Simulation summary

transition-state theory on r2SCAN+rVV10 (no better than guessing on published processes) run on θ-TaN(0001), with a full layer of NH in the places of the next N versus amorphous HfO2 with 6.7 OH per nm², initial uptake of MoO2Cl2 with no inhibitor, p_precursor = 10 Pa (remark: this method missed its lab check on sticking probabilities; first steps on ideal surfaces, not a film's selectivity; one patch of a glass that a learned potential made; this approach missed its lab check on selectivity) finished: log10 relative uptake rate of TaN with a NH adlayer with respect to HfO2 at 250 °C = -4.3